First-principles data

1. YVSn (space group P4/nmm, #129): r2SCAN maximum integrated spin magnetization within an atomic sphere 2.20 μB
2. MnPt9Ge2 (space group P4/mmm, #123): r2SCAN maximum integrated spin magnetization within an atomic sphere 4.20 μB
3. BaLa2CrO5 (space group Immm): r²SCAN+U maximum integrated spin magnetization within an atomic sphere 2.93 μB
4. NbNi2Pt6 (space group C2/m, #12): r2SCAN maximum integrated spin magnetization within an atomic sphere 0.62 μB
5. YFe2Al9 (space group I41/amd, #141): r2SCAN maximum integrated spin magnetization within an atomic sphere 1.22 μB, energy of the lowest competing magnetic order relative to the lowest altermagnetic order -6.5 meV per magnetic atom
6. Y3Fe2Si4 (space group C2/m, #12): r2SCAN maximum integrated spin magnetization within an atomic sphere 2.09 μB
7. Fr2WBr6 (space group Fm-3m): r²SCAN+U+rVV10 maximum integrated spin magnetization within an atomic sphere 1.41 μB
8. CuCrGeS4 (space group Imma, #74): r2SCAN maximum integrated spin magnetization within an atomic sphere 2.68 μB, energy of the lowest competing magnetic order relative to the lowest altermagnetic order -19 meV per magnetic atom
9. Rb2NbCl4F2 (space group C2/m, #12): r²SCAN+rVV10 maximum integrated spin magnetization within an atomic sphere 0.41 μB
10. AcCrSbO6 (space group Cc, #9): r²SCAN+U maximum integrated spin magnetization within an atomic sphere 1.69 μB, energy of the lowest competing magnetic order relative to the lowest altermagnetic order -2.6 meV per magnetic atom
11. Ag2HgF5 (space group C2/c): r2SCAN maximum integrated spin magnetization within an atomic sphere 0.29 μB
12. La2CuSn2 (space group C2/m): r2SCAN maximum integrated spin magnetization within an atomic sphere 0.24 μB